First-principles data

r2SCAN predicts that a Zn atom (bonded to 4 O; 3.22 Å from the defect) at an O vacancy (charge 0; the missing O was bonded to 2 In and 1 Ga; nearest metals Ga at 1.5 Å, In at 1.8 Å, In at 2.4 Å, Zn at 3.2 Å and Zn at 3.2 Å) in amorphous InGaZnO4 (cooled at 3 K/ps) (remark: such values missed their lab check; a learned potential made the glass) has a C_Q(⁶⁷Zn) of 15.3 MHz and a quadrupolar asymmetry of 0.87.